## CuBS2 in Pna2_1
r2SCAN results
density: 4.07 g/cm³
cohesive energy: 4.44 eV/atom

## Na4SnO4 in P-43m
r2SCAN results
density: 3.55 g/cm³
energy above competing phases: 232 meV/atom
cohesive energy: 3.61 eV/atom

## Cs2HfO3 in C2/m
r2SCAN+rVV10 results
density: 7.34 g/cm³
energy above competing phases: 208 meV/atom
cohesive energy: 5.35 eV/atom

## Mg3TiH8 in Pm-3m
r2SCAN results
density: 2.15 g/cm³
energy above competing phases: 65 meV/atom
cohesive energy: 2.64 eV/atom

## FeTaO4 in I4_1md
r2SCAN+rVV10 results
density: 7.57 g/cm³
energy above competing phases: 17 meV/atom
cohesive energy: 6.64 eV/atom

## KBiTc2O6 in R3
r2SCAN+rVV10 results
density: 7.22 g/cm³
energy above competing phases: 14 meV/atom
cohesive energy: 5.05 eV/atom

## NbBe3 in R-3m
PBE results
density: 4.73 g/cm³
energy above competing phases: -41 meV/atom
cohesive energy: 4.78 eV/atom
states at Fermi level: 0.31 per eV per atom
experimental value: density = 4.726 g/cm³ (X-ray density)

## RbAlS2 in I-4
r2SCAN+rVV10 results
density: 2.90 g/cm³
energy above competing phases: 79 meV/atom
cohesive energy: 4.14 eV/atom

## MnCrO4 in Cmmm
r2SCAN+U results
density: 5.03 g/cm³
energy above competing phases: 19 meV/atom

## Mg3CoO4 in Pm-3m
r2SCAN+U results
density: 4.33 g/cm³
energy above competing phases: -3 meV/atom

## BaCuF4 in Cmc2_1
r2SCAN results
density: 5.34 g/cm³
energy above competing phases: 0 meV/atom
cohesive energy: 4.61 eV/atom

## Na2LuAuCl6 in P21/c
r2SCAN results
density: 3.74 g/cm³
energy above competing phases: 72 meV/atom
cohesive energy: 3.63 eV/atom